Computed values

Compound, System, Theory, Shortest nonbonded distance from adsorbate H to surface Si [Å], Largest change in C-H bond length on adsorption [Å], Largest change in C-C bond length on adsorption [Å]
"C2H6/Si(110):H, with each top-layer Si bonded to a single H", "intact molecule, surface coverage 0.80 nm^-2", r²SCAN+rVV10, 3.29, 0.001, 0.000